Relaxed structures from a DFT study of an adlayer of CH3C on Al/Cu-terminated η2-CuAl(001) (axes b < c < a)

They can include metastable forms and reference structures, such as a clean host or a free molecule. Learned potentials proposed many of the starting structures, and made any amorphous part.

A slab (Al60C20Cu55H30), relaxed in rev-vdW-DF2 with the first 80 atoms held:
165
Lattice="11.861 0 0 -5.7262 10.3872 0 0 0 27.5" pbc="T T F"
Al 3.222 1.439 6
Cu 5.719 1.651 6.026
Al -0.295 3.516 6
Cu 2.202 3.728 6.026
Al 8.048 5.594 6
Cu -1.315 5.806 6.026
Al 4.531 7.671 6
Cu 7.028 7.883 6.026
Al 1.013 9.749 6
Cu 3.511 9.961 6.026
Al 8.217 1.863 6.053
Al 4.699 3.94 6.053
Al 1.182 6.018 6.053
Al -2.335 8.095 6.053
Al 6.008 10.173 6.053
Cu 1.074 1.818 7.314
Cu 9.417 3.895 7.314
Cu 5.9 5.973 7.314
Cu 2.382 8.05 7.314
Cu -1.135 10.128 7.314
Cu 10.333 1.429 7.399
Cu 6.815 3.507 7.399
Cu 3.298 5.584 7.399
Cu -0.219 7.662 7.399
Cu -3.737 9.739 7.399
Al 5.745 1.694 8.638
Al 2.228 3.772 8.638
Al -1.29 5.849 8.638
Al 7.054 7.926 8.638
Al 3.536 10.004 8.638
Al 2.954 0.985 8.86
Al -0.563 3.063 8.86
Al 7.78 5.14 8.86
Al 4.263 7.217 8.86
Al 0.745 9.295 8.86
Al 0.163 0.276 9.083
Al 8.507 2.353 9.083
Al 4.989 4.431 9.083
Al 1.472 6.508 9.083
Al -2.046 8.586 9.083
Cu 7.436 0.541 10.321
Cu 3.919 2.618 10.321
Cu 0.401 4.696 10.321
Cu -3.116 6.773 10.321
Cu 5.227 8.851 10.321
Cu 4.834 0.152 10.406
Cu 1.317 2.229 10.406
Cu -2.201 4.307 10.406
Cu 6.143 6.384 10.406
Cu 2.625 8.462 10.406
Al 9.552 0.107 11.668
Cu 0.189 0.319 11.694
Al 2.686 0.531 11.72
Al 6.035 2.185 11.668
Cu 8.532 2.397 11.694
Al -0.832 2.608 11.72
Al 2.517 4.262 11.668
Cu 5.015 4.474 11.694
Al 7.512 4.686 11.72
Al -1 6.34 11.668
Cu 1.497 6.551 11.694
Al 3.995 6.763 11.72
Al -4.518 8.417 11.668
Cu -2.02 8.629 11.694
Al 0.477 8.841 11.72
Cu 7.404 0.486 12.982
Cu 3.886 2.564 12.982
Cu 0.369 4.641 12.982
Cu -3.148 6.718 12.982
Cu 5.195 8.796 12.982
Cu 4.802 0.097 13.067
Cu 1.284 2.175 13.067
Cu -2.233 4.252 13.067
Cu 6.111 6.33 13.067
Cu 2.593 8.407 13.067
Al 0.214 0.362 14.305
Al 8.557 2.44 14.305
Al 5.04 4.517 14.305
Al 1.523 6.595 14.305
Al -1.995 8.672 14.305
Al 5.774 1.715 14.528
Al 2.223 3.806 14.51
Al -1.275 5.872 14.517
Al 7.089 7.939 14.51
Al 3.541 10.038 14.528
Al 2.959 0.969 14.732
Al -0.582 3.037 14.747
Al 7.768 5.111 14.748
Al 4.248 7.215 14.733
Al 0.766 9.329 14.781
Cu 4.027 2.902 15.829
Cu 0.536 4.967 15.848
Cu 5.426 9.083 15.832
Cu -2.941 7.019 15.85
Cu 7.63 0.869 15.989
Cu 3.214 5.458 16.024
Cu -0.293 7.549 16.035
Cu -3.812 9.605 16.028
Cu 10.286 1.254 16.082
Cu 6.68 3.383 16.085
Al 8.769 2.799 17.252
Cu 3.086 1.097 17.398
Al 5.537 1.527 17.352
Cu -0.437 3.091 17.371
Al 2.068 3.603 17.374
Cu 7.749 5.263 17.374
Al -1.456 5.554 17.397
Cu 4.302 7.389 17.402
Al 6.987 7.7 17.372
Al 3.491 9.74 17.353
Cu 0.916 9.579 17.567
Al 0.575 0.482 17.702
Al 4.962 4.89 17.715
Al -1.77 8.789 17.742
Al 1.522 6.836 17.75
C 10.547 0.537 18.148
C 5.929 3.263 18.148
C 2.733 5.269 18.174
C -0.54 7.078 18.184
C -3.721 9.074 18.172
C 4.864 0.033 18.372
C 1.394 2.121 18.383
C 9.552 4.122 18.388
C 6.013 6.398 18.384
C 2.51 8.426 18.37
C 10.152 1.099 19.511
C 6.619 3.19 19.508
H 9.076 1.355 19.599
H 7.361 2.369 19.595
C 3.225 5.268 19.648
C -3.979 9.519 19.637
C -0.457 7.346 19.718
H 10.714 1.992 19.812
H 7.135 4.112 19.805
C 4.909 0.301 19.899
C 1.437 2.38 19.905
C -2.193 4.31 19.906
H 3.935 4.451 19.9
C 6.226 6.561 19.905
C 2.706 8.59 19.899
H -5.04 9.754 19.872
H 3.692 6.208 19.966
H 0.106 8.251 19.982
H -3.381 10.382 19.956
H 4.455 1.27 20.167
H 1.03 3.372 20.169
H -1.141 4.347 20.236
H -2.654 5.255 20.24
H 0.025 6.502 20.248
H 7.292 6.682 20.165
H -1.458 7.444 20.182
H 3.772 8.638 20.183
H 5.941 0.328 20.291
H 10.334 0.331 20.286
H 2.466 2.353 20.304
H 5.863 2.982 20.289
H 2.36 5.097 20.313
H 5.708 7.452 20.305
H -3.725 8.684 20.312
H 2.245 9.516 20.286
H 0.861 1.648 20.494
H 9.187 3.507 20.486
H 5.862 5.705 20.497
H 2.267 7.766 20.486
H -1.345 9.923 20.491

A slab (Al60C20Cu55H30), relaxed in rev-vdW-DF2 with the first 80 atoms held:
165
Lattice="11.861 0 0 -5.7262 10.3872 0 0 0 27.5" pbc="T T F"
Al 3.222 1.439 6
Cu 5.719 1.651 6.026
Al -0.295 3.516 6
Cu 2.202 3.728 6.026
Al 8.048 5.594 6
Cu -1.315 5.806 6.026
Al 4.531 7.671 6
Cu 7.028 7.883 6.026
Al 1.013 9.749 6
Cu 3.511 9.961 6.026
Al 8.217 1.863 6.053
Al 4.699 3.94 6.053
Al 1.182 6.018 6.053
Al -2.335 8.095 6.053
Al 6.008 10.173 6.053
Cu 1.074 1.818 7.314
Cu 9.417 3.895 7.314
Cu 5.9 5.973 7.314
Cu 2.382 8.05 7.314
Cu -1.135 10.128 7.314
Cu 10.333 1.429 7.399
Cu 6.815 3.507 7.399
Cu 3.298 5.584 7.399
Cu -0.219 7.662 7.399
Cu -3.737 9.739 7.399
Al 5.745 1.694 8.638
Al 2.228 3.772 8.638
Al -1.29 5.849 8.638
Al 7.054 7.926 8.638
Al 3.536 10.004 8.638
Al 2.954 0.985 8.86
Al -0.563 3.063 8.86
Al 7.78 5.14 8.86
Al 4.263 7.217 8.86
Al 0.745 9.295 8.86
Al 0.163 0.276 9.083
Al 8.507 2.353 9.083
Al 4.989 4.431 9.083
Al 1.472 6.508 9.083
Al -2.046 8.586 9.083
Cu 7.436 0.541 10.321
Cu 3.919 2.618 10.321
Cu 0.401 4.696 10.321
Cu -3.116 6.773 10.321
Cu 5.227 8.851 10.321
Cu 4.834 0.152 10.406
Cu 1.317 2.229 10.406
Cu -2.201 4.307 10.406
Cu 6.143 6.384 10.406
Cu 2.625 8.462 10.406
Al 9.552 0.107 11.668
Cu 0.189 0.319 11.694
Al 2.686 0.531 11.72
Al 6.035 2.185 11.668
Cu 8.532 2.397 11.694
Al -0.832 2.608 11.72
Al 2.517 4.262 11.668
Cu 5.015 4.474 11.694
Al 7.512 4.686 11.72
Al -1 6.34 11.668
Cu 1.497 6.551 11.694
Al 3.995 6.763 11.72
Al -4.518 8.417 11.668
Cu -2.02 8.629 11.694
Al 0.477 8.841 11.72
Cu 7.404 0.486 12.982
Cu 3.886 2.564 12.982
Cu 0.369 4.641 12.982
Cu -3.148 6.718 12.982
Cu 5.195 8.796 12.982
Cu 4.802 0.097 13.067
Cu 1.284 2.175 13.067
Cu -2.233 4.252 13.067
Cu 6.111 6.33 13.067
Cu 2.593 8.407 13.067
Al 0.214 0.362 14.305
Al 8.557 2.44 14.305
Al 5.04 4.517 14.305
Al 1.523 6.595 14.305
Al -1.995 8.672 14.305
Al 5.646 1.747 14.616
Al -1.359 5.882 14.597
Al 7.146 7.855 14.605
Al 0.695 9.288 14.647
Al 3.526 9.921 14.566
Al -0.578 3.044 14.714
Al 2.352 3.693 14.65
Al 7.812 5.173 14.797
Al 4.284 7.174 14.799
Al 2.993 1.044 14.856
Cu 7.625 0.823 15.767
Cu 0.594 4.952 15.751
Cu 5.455 9.114 15.785
Cu 10.147 1.241 15.913
Cu 6.767 3.326 15.99
Cu -0.322 7.518 16.003
Cu -3.874 9.635 16.062
Cu 3.129 5.492 16.168
Cu -2.81 7.113 16.305
Cu 4.372 2.653 16.731
Cu 1.065 9.243 17.082
Al 5.325 5.015 17.226
Al -1.572 9.525 17.182
Cu -0.667 3.037 17.278
Cu 7.914 5.174 17.373
Cu 4.12 7.776 17.414
Al 0.033 0.521 17.536
Cu 2.557 1.275 17.48
Al 8.72 2.65 17.597
Al -0.946 5.543 17.655
Al 1.576 6.795 17.654
Al 6.683 8.011 17.73
Al 6.345 1.291 17.771
C 3.591 4.211 17.842
C -3.25 8.519 17.763
Al 1.601 3.93 17.884
Al 3.335 10.204 18.037
C 4.487 0.842 18.205
C -2.334 4.313 18.28
C 2.407 8.412 18.348
C 0.914 2.088 18.366
C 6.388 6.18 18.383
C 5.25 9.419 18.52
C 0.685 5.509 18.829
C 7.998 1.321 18.889
C -2.707 8.361 19.21
H -1.601 8.47 19.331
C 3.738 4.36 19.386
H -2.928 7.346 19.581
C 4.33 0.932 19.741
H 3.583 5.404 19.708
H 4.728 4.053 19.758
C -2.376 4.337 19.826
C 0.764 1.954 19.91
C 6.441 5.969 19.897
C 2.243 8.468 19.884
H -3.159 9.081 19.913
H 3.017 3.746 19.958
C 5.385 9.169 20.045
H 3.302 0.754 20.096
H 4.632 1.916 20.137
H -0.289 2.048 20.231
H 8.493 4.085 20.22
H 6.556 4.91 20.189
H -2.114 5.322 20.25
H 1.178 8.554 20.163
H 4.968 0.188 20.253
H 1.114 0.979 20.29
H -1.671 3.614 20.267
C 7.856 1.507 20.406
C 0.618 5.59 20.356
H 5.519 6.32 20.395
H 7.268 6.515 20.384
H 2.638 7.574 20.391
H 4.792 8.313 20.4
H 6.427 8.961 20.352
H 2.74 9.333 20.357
H 1.322 2.719 20.477
H 5.062 10.046 20.633
H 7.288 2.416 20.673
H 0.067 6.48 20.712
H 0.118 4.72 20.809
H 1.619 5.641 20.82
H 7.323 0.67 20.887
H 8.833 1.592 20.917

A slab (Al60C20Cu55H30), relaxed in rev-vdW-DF2 with the first 80 atoms held:
165
Lattice="11.861 0 0 -5.7262 10.3872 0 0 0 27.5" pbc="T T F"
Al 3.222 1.439 6
Cu 5.719 1.651 6.026
Al -0.295 3.516 6
Cu 2.202 3.728 6.026
Al 8.048 5.594 6
Cu -1.315 5.806 6.026
Al 4.531 7.671 6
Cu 7.028 7.883 6.026
Al 1.013 9.749 6
Cu 3.511 9.961 6.026
Al 8.217 1.863 6.053
Al 4.699 3.94 6.053
Al 1.182 6.018 6.053
Al -2.335 8.095 6.053
Al 6.008 10.173 6.053
Cu 1.074 1.818 7.314
Cu 9.417 3.895 7.314
Cu 5.9 5.973 7.314
Cu 2.382 8.05 7.314
Cu -1.135 10.128 7.314
Cu 10.333 1.429 7.399
Cu 6.815 3.507 7.399
Cu 3.298 5.584 7.399
Cu -0.219 7.662 7.399
Cu -3.737 9.739 7.399
Al 5.745 1.694 8.638
Al 2.228 3.772 8.638
Al -1.29 5.849 8.638
Al 7.054 7.926 8.638
Al 3.536 10.004 8.638
Al 2.954 0.985 8.86
Al -0.563 3.063 8.86
Al 7.78 5.14 8.86
Al 4.263 7.217 8.86
Al 0.745 9.295 8.86
Al 0.163 0.276 9.083
Al 8.507 2.353 9.083
Al 4.989 4.431 9.083
Al 1.472 6.508 9.083
Al -2.046 8.586 9.083
Cu 7.436 0.541 10.321
Cu 3.919 2.618 10.321
Cu 0.401 4.696 10.321
Cu -3.116 6.773 10.321
Cu 5.227 8.851 10.321
Cu 4.834 0.152 10.406
Cu 1.317 2.229 10.406
Cu -2.201 4.307 10.406
Cu 6.143 6.384 10.406
Cu 2.625 8.462 10.406
Al 9.552 0.107 11.668
Cu 0.189 0.319 11.694
Al 2.686 0.531 11.72
Al 6.035 2.185 11.668
Cu 8.532 2.397 11.694
Al -0.832 2.608 11.72
Al 2.517 4.262 11.668
Cu 5.015 4.474 11.694
Al 7.512 4.686 11.72
Al -1 6.34 11.668
Cu 1.497 6.551 11.694
Al 3.995 6.763 11.72
Al -4.518 8.417 11.668
Cu -2.02 8.629 11.694
Al 0.477 8.841 11.72
Cu 7.404 0.486 12.982
Cu 3.886 2.564 12.982
Cu 0.369 4.641 12.982
Cu -3.148 6.718 12.982
Cu 5.195 8.796 12.982
Cu 4.802 0.097 13.067
Cu 1.284 2.175 13.067
Cu -2.233 4.252 13.067
Cu 6.111 6.33 13.067
Cu 2.593 8.407 13.067
Al 0.214 0.362 14.305
Al 8.557 2.44 14.305
Al 5.04 4.517 14.305
Al 1.523 6.595 14.305
Al -1.995 8.672 14.305
Al 5.682 1.737 14.582
Al 2.332 3.697 14.648
Al -1.359 5.878 14.591
Al 7.142 7.864 14.605
Al 3.52 9.927 14.572
Al -0.579 3.046 14.714
Al 0.697 9.288 14.666
Al 7.809 5.17 14.804
Al 4.288 7.18 14.801
Al 3.004 1.038 14.858
Cu 7.619 0.827 15.792
Cu 0.584 4.964 15.76
Cu 5.453 9.124 15.792
Cu 10.146 1.248 15.919
Cu 6.758 3.326 16
Cu -0.324 7.508 16.008
Cu -3.87 9.645 16.082
Cu 3.118 5.509 16.168
Cu -2.826 7.095 16.272
Cu 4.259 2.814 16.394
Cu 1.016 9.265 17.117
Al 5.308 5.033 17.228
Al -1.6 9.469 17.213
Cu -0.647 3.036 17.266
Cu 7.883 5.183 17.398
Cu 4.106 7.785 17.416
Al 0.061 0.531 17.538
Cu 2.689 1.326 17.521
Al 8.724 2.674 17.603
Al -0.935 5.544 17.681
Al 1.568 6.811 17.665
Al 6.651 8.002 17.732
Al 6.28 1.357 17.781
C 3.573 4.159 17.788
C -3.28 8.463 17.756
Al 1.591 3.945 17.888
Al 3.319 10.225 18.028
C 4.527 0.688 18.323
C -2.347 4.344 18.299
C 2.395 8.434 18.349
C 0.966 2.079 18.361
C 6.351 6.179 18.411
C 5.239 9.443 18.515
C 7.976 1.347 18.871
C 0.699 5.515 18.851
C -2.742 8.223 19.194
C 3.868 4.122 19.315
H -1.636 8.302 19.32
H -2.991 7.198 19.51
H 4.911 3.856 19.568
H 3.251 3.367 19.835
C -2.383 4.342 19.847
H 3.658 5.094 19.793
C 4.379 0.68 19.856
C 0.813 1.974 19.907
C 6.362 6.004 19.93
C 2.25 8.479 19.888
H -3.18 8.916 19.932
C 5.382 9.21 20.042
H 3.356 0.459 20.201
H -0.245 2.012 20.224
H 8.478 4.116 20.239
H 6.532 4.962 20.25
H 1.189 8.566 20.18
H 1.223 1.031 20.307
H 4.663 1.643 20.313
H -1.702 3.587 20.273
H -2.087 5.309 20.287
H 6.429 9.022 20.347
H -0.692 10.307 20.322
C 7.83 1.511 20.391
C 0.659 5.587 20.378
H 5.401 6.304 20.386
H 7.132 6.615 20.434
H 2.647 7.578 20.382
H 4.804 8.35 20.409
H 2.756 9.338 20.361
H 1.32 2.785 20.459
H 5.049 10.089 20.623
H 7.272 2.423 20.67
H 0.126 4.736 20.831
H 1.67 5.585 20.826
H 0.157 6.498 20.751
H 7.284 0.673 20.857
H 8.805 1.577 20.908

A slab (Al60C20Cu55H30), relaxed in rev-vdW-DF2 with the first 80 atoms held:
165
Lattice="11.861 0 0 -5.7262 10.3872 0 0 0 27.5" pbc="T T F"
Al 3.222 1.439 6
Cu 5.719 1.651 6.026
Al -0.295 3.516 6
Cu 2.202 3.728 6.026
Al 8.048 5.594 6
Cu -1.315 5.806 6.026
Al 4.531 7.671 6
Cu 7.028 7.883 6.026
Al 1.013 9.749 6
Cu 3.511 9.961 6.026
Al 8.217 1.863 6.053
Al 4.699 3.94 6.053
Al 1.182 6.018 6.053
Al -2.335 8.095 6.053
Al 6.008 10.173 6.053
Cu 1.074 1.818 7.314
Cu 9.417 3.895 7.314
Cu 5.9 5.973 7.314
Cu 2.382 8.05 7.314
Cu -1.135 10.128 7.314
Cu 10.333 1.429 7.399
Cu 6.815 3.507 7.399
Cu 3.298 5.584 7.399
Cu -0.219 7.662 7.399
Cu -3.737 9.739 7.399
Al 5.745 1.694 8.638
Al 2.228 3.772 8.638
Al -1.29 5.849 8.638
Al 7.054 7.926 8.638
Al 3.536 10.004 8.638
Al 2.954 0.985 8.86
Al -0.563 3.063 8.86
Al 7.78 5.14 8.86
Al 4.263 7.217 8.86
Al 0.745 9.295 8.86
Al 0.163 0.276 9.083
Al 8.507 2.353 9.083
Al 4.989 4.431 9.083
Al 1.472 6.508 9.083
Al -2.046 8.586 9.083
Cu 7.436 0.541 10.321
Cu 3.919 2.618 10.321
Cu 0.401 4.696 10.321
Cu -3.116 6.773 10.321
Cu 5.227 8.851 10.321
Cu 4.834 0.152 10.406
Cu 1.317 2.229 10.406
Cu -2.201 4.307 10.406
Cu 6.143 6.384 10.406
Cu 2.625 8.462 10.406
Al 9.552 0.107 11.668
Cu 0.189 0.319 11.694
Al 2.686 0.531 11.72
Al 6.035 2.185 11.668
Cu 8.532 2.397 11.694
Al -0.832 2.608 11.72
Al 2.517 4.262 11.668
Cu 5.015 4.474 11.694
Al 7.512 4.686 11.72
Al -1 6.34 11.668
Cu 1.497 6.551 11.694
Al 3.995 6.763 11.72
Al -4.518 8.417 11.668
Cu -2.02 8.629 11.694
Al 0.477 8.841 11.72
Cu 7.404 0.486 12.982
Cu 3.886 2.564 12.982
Cu 0.369 4.641 12.982
Cu -3.148 6.718 12.982
Cu 5.195 8.796 12.982
Cu 4.802 0.097 13.067
Cu 1.284 2.175 13.067
Cu -2.233 4.252 13.067
Cu 6.111 6.33 13.067
Cu 2.593 8.407 13.067
Al 0.214 0.362 14.305
Al 8.557 2.44 14.305
Al 5.04 4.517 14.305
Al 1.523 6.595 14.305
Al -1.995 8.672 14.305
Al 5.666 1.725 14.526
Al 2.265 3.85 14.526
Al 6.977 7.953 14.534
Al -1.294 5.817 14.6
Al 3.585 10.05 14.617
Al 2.948 1.068 14.741
Al 7.756 5.166 14.671
Al 0.76 9.313 14.722
Al -0.493 3.059 14.812
Al 4.251 7.266 14.828
Cu 6.784 3.335 15.843
Cu -3.763 9.581 15.824
Cu 7.471 0.878 15.904
Cu -3.004 7.158 15.872
Cu -0.258 7.519 15.956
Cu 4.168 3.005 16.054
Cu 5.526 9.201 16.138
Cu 10.512 1.2 16.187
Cu 0.452 4.992 16.201
Cu 3.323 5.393 16.166
Cu 7.984 5.239 17.138
Al 1.819 3.274 17.215
Cu 3.229 1.049 17.259
Cu -1.162 3.31 17.327
Cu 4.3 7.466 17.439
Cu 0.518 9.443 17.379
Al 3.244 10.112 17.438
Al -1.489 5.96 17.478
Al 1.646 7.119 17.489
Al 5.74 1.622 17.66
Al 6.975 7.559 17.688
Al 5.668 4.407 17.801
C 1.979 5.214 17.753
Al 0.999 0.008 17.948
Al -2.241 8.917 17.923
Al 8.199 2.907 18.043
C 9.676 1.541 18.098
C -0.622 7.67 18.136
C 4.685 0.119 18.331
C 1.615 1.784 18.434
C -2.408 4.543 18.42
C 5.636 6.264 18.376
C 2.747 8.494 18.389
C -4.004 8.808 18.931
C 6.41 2.951 18.964
C 2.443 5.001 19.214
H 3.229 4.224 19.317
H 11.031 0.446 19.507
C 10.299 1.286 19.484
H 2.883 5.913 19.643
C -0.173 7.376 19.595
H 0.563 6.558 19.695
C 4.737 0.083 19.869
C 1.793 1.938 19.941
H -1.01 2.154 19.88
H 1.614 4.692 19.875
C 5.609 6.34 19.922
C 2.835 8.632 19.92
C -2.403 4.532 19.957
H 0.267 8.248 20.096
H 9.528 1.035 20.235
H 2.738 2.429 20.23
H -1.043 7.066 20.201
H 3.834 8.971 20.246
H 5.762 0.166 20.267
H 4.162 0.917 20.299
H 5.353 7.343 20.291
H 2.121 9.383 20.307
H -1.423 9.556 20.308
H 0.989 2.559 20.379
H 8.987 3.635 20.404
H -1.384 4.583 20.379
H -2.967 5.391 20.361
H 4.881 5.642 20.367
H 6.586 6.082 20.364
H 1.755 0.974 20.477
C 6.264 2.921 20.486
H 2.628 7.7 20.47
C -3.996 8.642 20.459
H 5.214 2.826 20.816
H -3.595 7.663 20.779
H 6.856 8.717 20.899
H 6.812 2.082 20.953
H 6.648 3.842 20.957
H -3.387 9.404 20.972

A slab (Al60C22Cu55H33), relaxed in rev-vdW-DF2 with the first 80 atoms held:
170
Lattice="11.861 0 0 -5.7262 10.3872 0 0 0 27.5" pbc="T T F"
Al 3.222 1.439 6
Cu 5.719 1.651 6.026
Al -0.295 3.516 6
Cu 2.202 3.728 6.026
Al 8.048 5.594 6
Cu -1.315 5.806 6.026
Al 4.531 7.671 6
Cu 7.028 7.883 6.026
Al 1.013 9.749 6
Cu 3.511 9.961 6.026
Al 8.217 1.863 6.053
Al 4.699 3.94 6.053
Al 1.182 6.018 6.053
Al -2.335 8.095 6.053
Al 6.008 10.173 6.053
Cu 1.074 1.818 7.314
Cu 9.417 3.895 7.314
Cu 5.9 5.973 7.314
Cu 2.382 8.05 7.314
Cu -1.135 10.128 7.314
Cu 10.333 1.429 7.399
Cu 6.815 3.507 7.399
Cu 3.298 5.584 7.399
Cu -0.219 7.662 7.399
Cu -3.737 9.739 7.399
Al 5.745 1.694 8.638
Al 2.228 3.772 8.638
Al -1.29 5.849 8.638
Al 7.054 7.926 8.638
Al 3.536 10.004 8.638
Al 2.954 0.985 8.86
Al -0.563 3.063 8.86
Al 7.78 5.14 8.86
Al 4.263 7.217 8.86
Al 0.745 9.295 8.86
Al 0.163 0.276 9.083
Al 8.507 2.353 9.083
Al 4.989 4.431 9.083
Al 1.472 6.508 9.083
Al -2.046 8.586 9.083
Cu 7.436 0.541 10.321
Cu 3.919 2.618 10.321
Cu 0.401 4.696 10.321
Cu -3.116 6.773 10.321
Cu 5.227 8.851 10.321
Cu 4.834 0.152 10.406
Cu 1.317 2.229 10.406
Cu -2.201 4.307 10.406
Cu 6.143 6.384 10.406
Cu 2.625 8.462 10.406
Al 9.552 0.107 11.668
Cu 0.189 0.319 11.694
Al 2.686 0.531 11.72
Al 6.035 2.185 11.668
Cu 8.532 2.397 11.694
Al -0.832 2.608 11.72
Al 2.517 4.262 11.668
Cu 5.015 4.474 11.694
Al 7.512 4.686 11.72
Al -1 6.34 11.668
Cu 1.497 6.551 11.694
Al 3.995 6.763 11.72
Al -4.518 8.417 11.668
Cu -2.02 8.629 11.694
Al 0.477 8.841 11.72
Cu 7.404 0.486 12.982
Cu 3.886 2.564 12.982
Cu 0.369 4.641 12.982
Cu -3.148 6.718 12.982
Cu 5.195 8.796 12.982
Cu 4.802 0.097 13.067
Cu 1.284 2.175 13.067
Cu -2.233 4.252 13.067
Cu 6.111 6.33 13.067
Cu 2.593 8.407 13.067
Al 0.214 0.362 14.305
Al 8.557 2.44 14.305
Al 5.04 4.517 14.305
Al 1.523 6.595 14.305
Al -1.995 8.672 14.305
Al 5.782 1.729 14.508
Al 7.075 7.915 14.533
Al 2.148 3.773 14.602
Al -1.198 5.817 14.58
Al 3.49 9.99 14.582
Al 7.775 5.105 14.735
Al 2.947 0.976 14.783
Al 4.317 7.281 14.803
Al 0.707 9.337 14.797
Al -0.515 3.192 14.873
Cu 3.291 5.434 15.781
Cu -2.908 7.02 15.788
Cu 10.203 1.355 15.882
Cu 4.072 2.965 15.939
Cu 5.465 9.233 15.91
Cu 6.579 3.409 16.096
Cu -0.414 7.56 16.082
Cu -3.825 9.502 16.125
Cu 7.597 0.718 16.164
Cu 0.743 5.209 16.32
Al 5.493 1.275 17.236
Cu 2.828 1.178 17.343
Cu 7.945 5.094 17.294
Cu 1.333 8.704 17.292
Al 0.162 0.744 17.519
Al 8.978 2.698 17.54
Cu 4.998 7.528 17.534
Al 3.613 9.77 17.458
Cu -0.369 3.368 17.553
Al 2.315 3.65 17.676
Al 4.925 4.925 17.68
C 0.553 6.77 17.742
Al -1.835 9.027 17.748
C 6.612 9.126 17.71
C 7.083 2.347 17.793
Al -1.577 6.188 17.881
Al 2.59 6.44 17.944
Al 7.688 7.466 17.932
C 10.127 1.046 18.104
C 1.235 2.172 18.324
C -2.097 4.342 18.298
C 6.354 6.062 18.362
C 4.329 0.38 18.469
C 3.068 8.254 18.515
C 3.322 4.809 18.872
C -2.477 7.617 18.938
C 6.611 2.653 19.234
H 5.534 2.905 19.316
C 0.412 6.647 19.302
C 6.685 9.377 19.265
H -4.271 9.949 19.525
C 9.886 1.339 19.61
H 7.151 3.508 19.659
H -0.393 5.995 19.695
H 5.815 9.915 19.672
C -2.255 4.397 19.849
H 1.311 6.195 19.772
H 0.265 7.629 19.771
H 8.844 1.611 19.857
H 6.772 1.794 19.909
C 1.235 2.225 19.875
C 6.338 6.033 19.919
H 6.733 8.45 19.865
C 4.318 0.562 19.981
H 10.529 2.126 20.017
C 3.002 8.509 20.034
H 10.076 0.435 20.212
H -2.672 5.361 20.169
H 4.295 1.62 20.285
H 2.255 2.221 20.284
H 0.755 3.144 20.254
H 8.948 3.631 20.284
H 6.069 5.057 20.35
H 5.599 6.746 20.328
H 2.477 9.444 20.296
H 0.707 1.387 20.355
H -1.288 4.281 20.377
C 3.357 4.738 20.405
H 7.312 6.304 20.361
H 3.453 0.081 20.461
H 5.217 0.125 20.456
C -2.359 7.841 20.457
H 4.017 8.589 20.464
H 2.507 7.706 20.605
H 3.951 3.884 20.779
H -1.399 8.294 20.758
H 2.354 4.62 20.851
H 3.797 5.638 20.864
H -3.138 8.512 20.86
H -2.436 6.914 21.053
